Simulation summary

MgHgS2 in I-42d, neutral Mg vacancy, 40-atom cell, from the pure elements
functional: HSE06
remark: doubtful: it includes the strain energy of another functional's geometry
formation energy: 6.6 eV